DFT results

Calculations on near-interfacial H_i defect in an a-ZrO₂/a-Al₂O₃ stack (3.3 Å from interface 1 in a-ZrO₂, bonded to 1 O for q = +1 and to 2 Zr for q = -1) with r2SCAN meta-GGA (remark: one site in one model; the glass itself may hold the carrier; the same calculation in HSE06 missed its lab check) yield a defect level (+1/-1) above E_V of a-ZrO₂ of 3.05 eV. Calculations on an isolated pair of neutral N and Mo atoms (lowest electronic state found, spin-unrestricted) with scalar-relativistic Hartree-Fock (remark: unlike r2SCAN's) yield a net number of unpaired spins at a separation of 0.7 Å of 3 and a net number of unpaired spins at a separation of 0.8 Å of 3.